DFT-PBEsol predicts that Ga2LaMg (space group P4/mmm, no. 123) has a lowest zone-center optical phonon frequency (negative if imaginary) of 53.78 cm⁻¹. DFT-HSE06 predicts that In2YKI5Cl (space group P1, no. 1) has a ΔH_f of -1.3 eV/atom. DFT-r2SCAN gives AlCoTi (space group I4mm, no. 107) (-0.5% uniaxial strain along [001]) a DOS near E_F (about ±0.2 eV) of 0.927 states/eV per atom, an average Fermi velocity of 2.200 10⁵ m/s, a ħω_p (directional average) of 3.377 eV, a basal-plane Drude plasma energy ħω_p of 3.281 eV, an ω_p ∥ c of 3.561 eV and a mean ρ_0 × λ over crystal directions of 12.93 10⁻¹⁶ Ω m². HSEsol predicts that ZnTi4 (space group I4/mmm, no. 139) (remark: doubtful: it relaxed to a cell whose proportions differ from the given one's by over 8%) has a lowest zone-center optical phonon frequency (negative if imaginary) of 155.3 cm⁻¹. DFT-PBEsol predicts that ScBiO3 (space group C2/m) has a relative permittivity ε_r (electronic contribution, averaged over directions) of 5.837 and a n_∞ (orientational average) of 2.416. optB88-vdW predicts that Cd3Ca2Se4Te (space group Cm, no. 8) (+2.25% uniaxial strain along [100]) has a strain energy per atom of 2.840 meV per atom and a tension-positive uniaxial stress of 1.509 GPa. DFT-HSE06 predicts that CoNiCu (space group I4mm) has a DOS near E_F (about ±0.2 eV) of 0.325 states/eV per atom, a spin polarisation in the vicinity of the Fermi level of -35.92 % and a largest local magnetic moment (spin contribution) of 2.247 μ_B. DFT (LDA) predicts that AlGaK2O4 (space group I-4, no. 82) has a theoretical energy band gap of 3.9 eV. TM gives Ir7Ru (space group Fm-3m, no. 225) a ΔH_f of 0.0 eV/atom. vdW-DF2 gives Ga4PtZn3 (space group P4/mmm, no. 123) (remark: doubtful: it relaxed to a cell whose proportions differ from the given one's by over 8%) a ΔH_f of 0.0 eV/atom. DFT-r2SCAN predicts that Ti4Ni4In2BiSb (space group I-4) (-1% biaxial strain in the (001) plane) has a lowest zone-center optical phonon frequency (negative if imaginary) of 91.84 cm⁻¹. PET-OMAD-S (machine-learned potential) gives TaTe4 (space group P4/mcc) (-0.8% uniaxial strain along [001]) (remark: without LO-TO splitting) a highest phonon wavenumber at q = 0 (without LO–TO splitting) of 184 cm⁻¹. r²SCAN+D4 predicts that AlGaIn2Sb4 (space group Amm2, no. 38) (remark: doubtful: the gap is so narrow that the bands may be inverted) has a reciprocal of the direction-averaged inverse hole effective mass of 0.058 m₀. SCAN+rVV10 predicts that SrCaNCl (space group R-3m) has an electron band mass of 0.55 m₀. optPBE-vdW gives MgCa2NAs (space group P4/mmm, no. 123) an incompressibility of 68 GPa. DFT-HSE06 gives L21 FeCo2Si (+1.5% biaxial strain in the (001) plane) a lowest zone-center optical phonon frequency (negative if imaginary) of 241.1 cm⁻¹.